Calculated properties

* RuSi (ruthenium silicide) in Pm-3m, unsupported (111) film with a thickness of 1.09 nm, made, 13-atomic-layer slab, Si termination on both surfaces, 300 K, current ∥ [1-21]: PBEsol + non-self-consistent spin-orbit coupling on rescaled r²SCAN geometries (remark: not checked against measurements) fraction of bulk conductivity at the same constant scattering time 0.916